Calculated properties

1. BaAuN in C2/c: PBEsol+D3(BJ) (remark: doubtful: it includes the strain energy of another functional's geometry) ΔE_f -0.3 eV/atom
2. Cs₂CdSnTeSe₃ in Cmc2₁: DFT (LDA) (remark: doubtful: it includes the strain energy of another functional's geometry) ΔE_f -0.8 eV/atom
3. Co5Al in P-62m: DFT-r2SCAN (remark: doubtful: it includes the strain energy of another functional's geometry) ΔE_f -0.1 eV/atom
4. Pt₃Ni₂CuAl₆ in Cmmm: DFT-r2SCAN ΔE_f -0.8 eV/atom
5. HfMnRhRu in P-42m: DFT-PBEsol ΔE_f -0.4 eV/atom
6. TiMo2Ge2 in P4/mbm: PET-MAD-S 1.6 (machine-learned potential) ΔE_f -0.2 eV/atom
7. Nb₃Ag in Pm3̄n: PET-OMat-S (machine-learned potential) ΔE_f 0.2 eV/atom
8. SrLi2Pt in Cmcm: DFT-HSE06 ΔE_f -0.5 eV/atom
9. C₇H₆FN₃O₄S₂ in P1: r2SCAN+D3(BJ) ΔE_f -0.4 eV/atom
10. Sr₂CaMgCu₄As₄ in C2/m: PET-OMat-S (machine-learned potential) ΔE_f -0.7 eV/atom
11. Ba2TiNbO6 in P4/mmm: DFT-r2SCAN ΔE_f -3.3 eV/atom
12. PtTlSe in C2/m: DFT-HSE06 (remark: doubtful: it includes the strain energy of another functional's geometry) ΔE_f -0.4 eV/atom